Calculated properties

HSE06 run on an O vacancy with added H near the interface of amorphous Al2O3 on amorphous InGaZnO4, 2.5 Å into the amorphous InGaZnO4 from interface 2 (remark: one site in one model; a nearby site is lower; a lower state of another sort isn't counted; a lower structure may be missing; the passivant doesn't stay bonded at the defect; includes a wider rearrangement of the stack; its depth differs with its charge; not checked against measurements) finished: E_B, positive when bound, relative to interstitial H 4.7 Å deep in amorphous InGaZnO4, E_F = E_VBM of amorphous InGaZnO4 = 0.56 eV